Computed values

* rhombohedral LiS$_{3}$Ta [R3c]: r2SCAN meta-GGA energy of formation -1.17 eV per atom